DFT results

We ran ωB97M-V//ωB97X-D3(BJ) on gaseous Sc(NH2)3 (name: triamidoscandium) (remark: the ion is at best metastable) and found that its proportion of Sc 4s character in the extra electron's orbital in the optimised anion structure is 37 %, its proportion of Sc 3d character in the extra electron's orbital in the optimised anion structure is 22 %, its proportion of the added electron's orbital lying outside the occupied shells of the free atoms at the optimized anion geometry is 37 % and its r$_{rms}$ of the extra electron's orbital in the relaxed anion is 3.1 Å.